First-principles data

r2SCAN gives double perovskite TaYSr₂O₆ a net moment of 0.00 μB per atom.